CoNb (P6$_{3}$/mmc); r²SCAN; unit cell dimension a 5.005 Å; cell parameter along the c axis 7.701 Å
Zn$_{2}$BaGeSi (I4mm); r²SCAN; unit cell dimension a 4.520 Å; cell parameter along the c axis 10.28 Å